DFT results

At the PBEsol level, a neutral Ba vacancy (next to 4 Cu and 8 Ge) in Ba2CuGe3 [Fmmm] (24-atom cell, from the pure elements) shows a defect formation energy of 3.23 eV.
At the r2SCAN level, a substitutional Ga impurity at the Hg site (Ga_Hg) in HgAg3 [No. 221] (1 in 8) shows a N(E) within ~0.4 eV of E_F of 0.264 states/eV per atom.
At the LDA level, Zr3SiN [No. 63] (remark: doubtful: it includes the strain energy of another functional's geometry) shows a ΔE_f of -1.42 eV/atom.
At the r2SCAN level, the (110) surface of TaW2Mo [F-43m] (11.2 Å film) shows a N(E) within ~0.2 eV of E_F of 0.617 states/eV per atom.
According to r2SCAN, a substitutional Ge impurity at the Sb site (Ge_Sb) in Sc2Y2CSb2 [No. 139] (1 in 10) has a N(E) within ~0.4 eV of E_F of 0.690 states/eV per atom.
According to PET-MAD-S 1.6 (machine-learned potential), Cs2NbBr2I4 [C2/m] has a ΔE_f of -1.42 eV/atom.
At the AM05 level, a substitutional Ga impurity at the Al site (Ga_Al) in AlPd2Ba [No. 166] (1 in 8) shows a N(E) within ~0.4 eV of E_F of 0.470 states/eV per atom.
According to AM05, a neutral Cu vacancy (V_Cu) (site 2 of 5) in Sn8Cu7Au [No. 10] (32-atom cell, from the pure elements) (remark: doubtful: it includes the strain energy of another functional's geometry) has a defect formation energy of 0.51 eV.
At the HSE06 level, a (110)-oriented surface of Al4Ni2RhIr [No. 123] (6.2 Å film) shows a work function Φ of 4.80 eV.
According to HISS, a neutral O vacancy (V_O) in a sheet of ReOF2 (32-atom cell) has a calculated energy separation between the highest filled and lowest empty states of 0.691 eV.
At the HSE06 level, a (001)-oriented surface of Au3Yb [No. 59] (15.6 Å film) (remark: doubtful) shows a work function Φ of 3.31 eV.
According to PBEsol, a neutral Sb-on-In antisite defect (Sb_In) in Al2In2AsSb3 [No. 115] (32-atom cell, from the pure elements) has a defect formation energy of 1.48 eV.
At the HSE06 level, trigonal LuH3 shows a ΔE_f of -0.66 eV/atom.
At the r2SCAN level, Ni5Cr [No. 38] (remark: doubtful: it includes the strain energy of another functional's geometry) shows a ΔE_f of 0.11 eV/atom.
At the PBEsol level, a (100)-oriented surface of Ga2MgSiN4 [No. 121] (4.5 Å film) shows a surface energy γ of 3.18 J/m2.
At the mTASK level, Cd4BeSeS4 [No. 1] shows a m_h* (harmonic average over directions) of 0.473 m_0.